First-principles data

With LAK on r2SCAN geometries, we obtain for an In atom (bonded to 4 O; 3.34 Å from the defect) at an O vacancy (charge 0; the missing O was bonded to 3 Ga; nearest metals Ga at 2.2 Å, Ga at 2.3 Å, Ga at 2.3 Å, Zn at 2.8 Å and Ga at 3.1 Å) in amorphous multicomponent oxide with In, Ga and Zn cations in a mole ratio of 1:4:1 (remark: such values missed their lab check, which had only other elements; a learned potential made the glass; includes a lasting rearrangement of the glass) a quadrupole coupling C_Q of ¹¹⁵In of -134 MHz.

Calculations on a bismuth-for-gallium substitution in AlGaSb₂ [P-4m2] (ordered alloy) with r2SCAN+rVV10 with HSE06 band edges yield a lowest stable charge of 0.00 e.

With ωB97X-D3(BJ), we obtain for the gas-phase protolysis Rh(Me-amd)(CO)2 + CH3SH → Rh(CH3S)(CO)2 + HMe-amd (HMe-amd: N,N'-dimethylacetamidine, Me-amd: N,N'-dimethylacetamidinate) an activation entropy at 298 K and 1 bar (from separated reactants, singlet path) of -172.8 J/(mol K) and a zero-point contribution to the activation enthalpy (from separated reactants, singlet path) of 3.8 kJ/mol.

With rev-vdW-DF2, we obtain for HI adsorbed on the I-precovered (6.4 nm⁻²), Si-terminated (112) surface of tetragonal WSi₂ (slab area 1.24 × 10⁻¹⁴ cm² per cell) (remark: this method missed its lab check on clean surfaces; the surface itself rearranges; an adsorbed state may be short-lived) a change in adsorption energy from the clean surface (positive if weaker) of 0.06 eV.

With rev-vdW-DF2, we obtain for adsorbed CH₃ on the mixed Al/Ni-terminated (110) surface of NiAl with an ethylcyclopentadienyl (EtCp) precoverage of 3.0 per nm² (slab area 1.64 × 10⁻¹⁴ cm² per cell) a net Bader charge on the adsorbate of -0.55 e, a work function change on adsorption of 0.06 eV and a highest harmonic wavenumber of the adsorbate of 2990 cm-1.

Calculations on a Hf atom (bonded to 6 O at 1.93 to 2.52 Å; 2.4 Å from the defect's centre; 1.4 Å into the orthorhombic Hf0.5Zr0.5O2 from the interface) at an O vacancy (charge +2; 0.4 Å into the orthorhombic Hf0.5Zr0.5O2 from the interface) in a stack of o-Hf₀.₅Zr₀.₅O₂(100)/a-SiO₂ heterostructure with HSE06 ΔSCF (remark: atoms' shifts narrowly missed their lab check; one small model of the interface; the alloy is an ordered stand-in; the frozen core made Hf's shifts 21% too large in test molecules; not converged with the cell's size) yield a core-level Hf 4f binding-energy shift (relative to the same atom without the defect) of 0.29 eV.

With HSE06, we obtain for Ag on Ga's site in zinc-blende GaAs [F-43m] (charge -1, spin 1/2, about C1 symmetry, nucleus: As with 4 Ga at 2.45 to 2.47 Å, 3.95 Å from the atom with the most spin) (remark: sensitive to the k-mesh) a net spin on the atom (in its Voronoi cell) of 0.038 electrons, a net s spin on the atom (in its PAW sphere) of 0.001 electrons and a net p spin on the atom (in its PAW sphere) of 0.022 electrons.

With DD-r2SCAN, we obtain for an osmium-for-aluminum substitution in wurtzite aluminum nitride [P6₃mc] (μ_tot(q = +2) = 1 μB, μ_tot(q = +1) = 0 μB) (remark: such values missed their lab check) a relaxation energy (charge +2, from the geometry of charge +1) of 0.69 eV, a Huang Rhys factor (charge +2, from the geometry of charge +1) of 13, an effective phonon energy (charge +2, along the +2/+1 configuration coordinate) of 43 meV, a relaxation energy (charge +1, from the geometry of charge +2) of 0.71 eV, a Huang Rhys factor (charge +1, from the geometry of charge +2) of 13 and an effective phonon energy (charge +1, along the +2/+1 configuration coordinate) of 44 meV.

With harmonic transition-state theory on RPBE//rev-vdW-DF2, we obtain for the reaction Ni(CH3CH(CH3)NCHCHNC(CH3)CH3)(iPr-dad)* → Ni(iPr-dad)* + CH3CH(CH3)NCHCHNC(CH3)CH3* on Al-terminated Ni2Al3(10-11) (iPr-dad: 1,4-diisopropyl-1,4-diazabutadiene) (remark: no saddle, as the path falls straight to the products; a reactant or product has no intact minimum) a log10 of the backward rate constant in s⁻¹ (300 °C, per site at unit coverages) of -1.2.

With PBEsol on HSE06 geometries, we obtain for a pair made of a nitrogen vacancy defect and an interstitial hydrogen atom in c-boron nitride (charge +1, spin 1/2, about C3v symmetry, nucleus: N with 4 B at 1.54 to 1.56 Å, 2.21 Å from the atom with the most spin, mean of 3 alike) (remark: the sign means little, as η is near 1) a quadrupole coupling eQVzz/h of ¹⁴N of 0.21 MHz.

Calculations on an ordered monolayer of the thiol C8H18S (R-SH → RS* + ½ H2, R = octyl) on bare CoSi2(111), ending in a Si-Co-Si trilayer (surface density 5.47 molecules per nm², 2 in each cell) with optB88-vdW on rev-vdW-DF2 geometries (remark: this kind of calculation missed its lab check; such changes were mostly too negative; noisy by about 0.05 eV) yield a change in work function on coating of -2.35 eV.

With DD-RSH-CAM, we obtain for an interstitial fluorine atom in Al₂SbAs [P-4m2] (ordered alloy) (remark: a lower state may be missing; this method missed its lab check) a highest stable charge of 1 e and a lowest stable charge of -1 e.

Calculations on S on the Si site at the tetragonal MoSi₂(110)/Si-terminated 3C-SiC(111) coincidence interface (0.71 nm² of interface per solute atom, surface cell ratio 4:9, relative rotation 0.1°, residual SiC strain -2% / -2.3%) with r2SCAN (remark: not checked against measurements; an idealized interface, with no sites tried inside the SiC) yield a free-surface segregation energy from a substitutional site in bulk MoSi2 (negative if bound) (solute on the MoSi2 fracture surface) of -2.44 eV.

Calculations on tantalum disilicide [P6₂22] (C40 phase, pure shear stress on the (0001) plane in the [01-10] direction) with PBEsol yield a true shear stress (at 1.4% shear strain) of 1.97 GPa, a true shear stress (at 3.5% shear strain) of 4.89 GPa, a true shear stress (at 7% shear strain) of 9.62 GPa, a true shear stress (at 10.5% shear strain) of 14.0 GPa, a true shear stress (at 14% shear strain) of 17.6 GPa and a true shear stress (at 17.5% shear strain) of 20.2 GPa.

Calculations on the reaction SiCl3* + H* → SiCl2* + HCl(g) (elimination from an adsorbed fragment; the group's Cl leaves with the other site's H, and its Si atom bonds to that site) at the two atoms of one dimer (Ge-SiCl3 and Ge-H) on otherwise H-covered Ge(001) with a (2×1) reconstruction (slab model with a 2.56 nm² lateral cell) with ωB97M-V//r2SCAN+rVV10 (remark: not checked against measurements) yield an activation barrier of 3.12 eV and a reverse barrier (from the adsorbed products) of 1.03 eV.

Calculations on H₃PO₄-mediated Si–O bond scission in the SiO₂ model cluster Si(OH)₂F-OSi(OH)₃ in water (6 additional explicit water molecules, 1 M etchant, associative mechanism) with ωB97M-V/C-PCM//B3LYP-D4 (remark: this method missed its lab check) yield a Gibbs energy of the reactant complex relative to the separated reactants (25 °C) of 6.5 kJ/mol, a Gibbs energy of the first transition state relative to the separated reactants (Si-O forms, 25 °C) of 31.6 kJ/mol, a Gibbs energy of the first intermediate relative to the separated reactants (adduct, 25 °C) of 23.7 kJ/mol, a Gibbs energy of the second transition state relative to the separated reactants (H transfer, 25 °C) of 69.0 kJ/mol, a Gibbs energy of the second intermediate relative to the separated reactants (adduct, 25 °C) of 65.2 kJ/mol and a Gibbs energy of the third transition state relative to the separated reactants (Si-O breaks, 25 °C) of 66.0 kJ/mol.